Computed values

formula; symmetry; case; functional; remark; result; measured
GaSiTe4; I-4; S substituting for Te, 1 in 20; DFT (PBEsol); -; substitution energy -0.70 eV; -
Pd₂PtHf; -; film, in (100) orientation,, t_film ≈ 10 Å, surface ∥ parent {110}_tet, Cu replacing the outermost Pd; r2SCAN meta-GGA; -; work function 4.23 eV; -
ordered Cd₀.₇₅Hg₀.₂₅Te; P-4m2; Se_Te center (next to 2 Cd and 2 Hg), 6.25% Se-doped; HSE06 hybrid DFT; doubtful: differences from other cells or methods may come from unequal k-meshes, smearings or other settings; "theoretical widest gap near the Fermi level 1.023 eV; theoretical gap between filled and empty levels 1.023 eV"; Cd0.75Hg0.25Te (alloy, F-43m): optical gap 1.15 eV (film, electrodeposited as x = 0.72, annealed at 300 C with Hg loss, optical absorption)
FeScO₃; Pnma; -; r2SCAN meta-GGA; -; theoretical band gap 0.16 eV; -
Cs2TeO2F4; C2/m; (010) surface, 9.4 Å film; r2SCAN meta-GGA; -; theoretical band gap 3.72 eV; -
P₄N₆O (010); Pnnm; 10.3 Å thick layer; r²SCAN+D3(BJ)-ATM; -; ionization energy 6.82 eV; -
ordered Hf₁.₅Zr₀.₅WSi₃C₆; P31m; -; WC; -; density of states within about 0.4 eV of the Fermi level 0.264 states/eV per atom; -
Al₂Zr₆P; P-62m; -; DFT (PBEsol); -; formation energy -0.64 eV per atom; -
Cd₃Pb₄S₃Se₄; Cm; -; MS-B86bl; doubtful: it includes the strain energy of another functional's geometry; formation energy -0.41 eV per atom; -
Nb₃Hf₂C₅; C2/m; Ti_Nb center (site 1 of 2), 1 in every 9 substituted; r²SCAN+SOC; -; density of states within about 0.4 eV of the Fermi level 0.274 states/eV per atom; -
ordered In₀.₂₅Al₀.₅Ga₀.₂₅P₀.₇₅Sb₀.₂₅; Pm; -; DFT (PBEsol); -; theoretical band gap 0.25 eV; -
Zn₄Cd₃Te₇; R3m; neutral V_Te center (site 6 of 7), relative to the pure elements, supercell of 42 atoms; MACE-MPA-0 (machine-learned potential); -; formation energy 2.54 eV; -
La₈Ge₅Bi; I-4; neutral V_Ge center (site 1 of 2), 28 atoms/cell; DFT-LDA; -; density of states within about 0.4 eV of the Fermi level 0.817 states/eV per atom; -
Al₃BNP₃ (010); Cm; 7.0 Å thick layer; r2SCAN meta-GGA; -; theoretical band gap 1.49 eV; -
PdRb₂O₂; Cmc2₁; Ba_Rb center (4-fold site), 1 in every 12 substituted; SCAN; -; "theoretical widest gap near the Fermi level 1.046 eV; theoretical gap between filled and empty levels 0.201 eV"; -
Pd₅ZrSc₄ (101); P4/mmm; 9.5 Å thick layer; r2SCAN meta-GGA; -; "mean distance to the nearest neighbour 2.721 Å; distance between the film's outermost nuclei 8.666 Å; shortest distance between two atoms 2.669 Å"; -
V5Ge; Cmmm; -; SG4; doubtful: it includes the strain energy of another functional's geometry; formation energy -0.23 eV per atom; -
InPt₃; P6₃/mmc; -; OFR2; doubtful: it includes the strain energy of another functional's geometry; formation energy -0.35 eV per atom; -
Fe₁₅Mn; Pm-3m; -; MS-B86bl; doubtful; "density of states within about 0.4 eV of the Fermi level 0.883 states/eV per atom; spin polarisation near the Fermi level 9.28 %; largest spin moment on one atom 2.436 μB"; -
CrSCl; Pmmn; two-dimensional crystal, 1L; HSE06 hybrid DFT; -; magnetic moment 1.00 μB per atom; -
InN; -; Re_In center, 1 in every 24 substituted; r2SCAN meta-GGA; doubtful: the moment doesn't fit the electron count, so bands are partly filled on this k-mesh; "net spin moment of the cell 2.249 μB; largest spin moment on one atom 0.897 μB"; -
CdZn₂Te₃; Cmc2₁; neutral Hᵢ center, relative to the pure elements, supercell of 36 atoms; PET-OMat-S (machine-learned potential); -; formation energy 1.41 eV; -
Zn₅Au₂Ca; Immm; neutral Nᵢ center, relative to the pure elements, supercell of 24 atoms; vdW-DF-C09; doubtful: it includes the strain energy of another functional's geometry; formation energy -0.05 eV; -
CdZn5O6; P31m; neutral Cd-on-Zn antisite (site 1 of 2), 36-atom cell; B1WC; -; "theoretical widest gap near the Fermi level 1.734 eV; theoretical gap between filled and empty levels 1.734 eV"; -